First-principles data

Crystal	Symmetry	System	Functional	Remark	Result
α-Al2O3	R-3c	Mg–Si complex (Mg_{Al}–Si_{Al}), in its lowest form at each charge	DD-r2SCAN	its two charges lie on unlike sites or axes; not checked against measurements	transition level above valence band (+1/0) 1.34 eV; pressure coefficient of the transition level's height above the valence band (+1/0) -12 meV/GPa; pressure coefficient of the transition level's depth below the conduction band (+1/0) 62 meV/GPa
diamond cubic Si	Fd-3m	Ga–vacancy complex (Ga_{Si}–Va_{Si}), in its lowest form at each charge	HSE06 hybrid DFT	the spin is unsure	lowest principal value of the elastic dipole (positive if it expands the crystal) (charge -1, Fermi level at the valence band top) -9.6 eV; middle principal value of the elastic dipole (positive if it expands the crystal) (charge -1, Fermi level at the valence band top) -2.7 eV; highest principal value of the elastic dipole (positive if it expands the crystal) (charge -1, Fermi level at the valence band top) -2.7 eV
Co(tmeda)Cl2* + AlCl3* → Co(tmeda)Cl* + AlCl4* on the Al/Co-terminated CoAl(110) surface	-	tmeda: tetramethylethylenediamine	r2SCAN+rVV10//rev-vdW-DF2	this method puts whole depositions too far uphill; the energy of spin polarization is rev-vdW-DF2's; a bond is so stretched that an adsorbate may be little more than its pieces; the slab's lower magnetic state isn't used	reaction energy (each species adsorbed separately) -1.26 eV
amorphous oxide with a metal composition of In:Ga:Zn = 2:3:1	-	O atom (bonded to 1 In and 2 Ga at 1.81 to 2.16 Å), defect-free, quenched sample 4	r2SCAN with semicore states	such values missed their lab check; a learned potential made the glass	quadrupole coupling C_Q of ¹⁷O 4.17 MHz